| crystal | space group | method | remark | result |
|---|---|---|---|---|
| Tl2Cr2AsS6 | C2/m | r²SCAN + spin-orbit coupling | - | MAE density 0.0066 MJ/m³; magnetic anisotropy ΔE 0.0051 meV per magnetic atom |
| ordered K0.5Li1.5USe3 | C2/m | r²SCAN+rVV10 | - | formation enthalpy -1.45 eV per atom |
| La9In5S21 | R3 | r2SCAN meta-GGA | - | ⟨V_Bader⟩(La) 21.1 Å^3; ⟨V_Bader⟩(In) 16.3 Å^3; ⟨V_Bader⟩(S) 28.4 Å^3 |
| Ti2FeRh2CuAl2 | P-4m2 | r2SCAN meta-GGA | - | principal EFG component Vzz at the Ti site -0.97 ×10²¹ V/m²; η of the EFG at Ti 1; modulus of the titanium nuclear quadrupole coupling e²Qq/h 5.77 MHz; Ti NQR frequency ν_NQR (highest line) 1.10 MHz; principal EFG component Vzz at the Fe site -0.73 ×10²¹ V/m²; η of the EFG at Fe 0.00 |
| C17H19ClO | P-1 | HSE06 hybrid DFT | - | theoretical minimum direct band gap 5.17 eV; bandgap calculated with spin–orbit coupling (SOC) 5.12 eV |
| Tl3PbMn2Cl9 | P-3m1 | r²SCAN+U+rVV10 | - | size of the spin moment per manganese atom with spin-orbit interaction included 4.41 μ_B |
| ZrV2O6 | Cm | r²SCAN+U | - | ratio of bulk to shear moduli (K/G) 2.19; vl 7.50 km s⁻¹; transverse acoustic velocity 4.00 km s⁻¹; average sound velocity 4.46 km s⁻¹; θ_Debye 592 K; amorphous limit of the lattice thermal conductivity 1.7 W/m·K |
| V7B4C4 | Immm | r2SCAN meta-GGA | metallic, and in good metals electrons carry most of the heat | ratio of bulk to shear moduli (K/G) 1.34; vl 10.2 km s⁻¹; transverse acoustic velocity 6.27 km s⁻¹; average sound velocity 6.92 km s⁻¹; θ_Debye 1000 K; amorphous limit of the lattice thermal conductivity 3.0 W/m·K |
| Ag2Te3 | Immm | r²SCAN+rVV10 | - | principal EFG component Vzz at the Ag site 6.37 ×10²¹ V/m²; η of the EFG at Ag 0.03 |
| Na3Sc2PuSe6 | C2/m | r2SCAN meta-GGA | - | density of states effective mass for electrons 6.8 mₑ; effective density of states at the conduction band edge at room temperature 4.5e+20 cm⁻³; E(next same-spin CB) − E(lowest CB) 0.03 eV; E_CBM(opposite spin) − E_CBM 0.37 eV; hole effective mass 4.7 mₑ; hole density-of-states effective mass 2.6 mₑ |
| Sr2PtZn7 | P-4m2 | r2SCAN meta-GGA | - | density of states at the Fermi level 0.45 per eV per atom |
| Rb3DyY2Se6 | C2/m | r²SCAN+rVV10 | - | density of states effective mass for electrons 1.4 mₑ; effective density of states at the conduction band edge at room temperature 3.9e+19 cm⁻³; CB1–CB2 separation 0.32 eV; hole effective mass 0.75 mₑ; hole density-of-states effective mass 1.4 mₑ; effective DOS Nv (T = 300 K) 4.4e+19 cm⁻³ |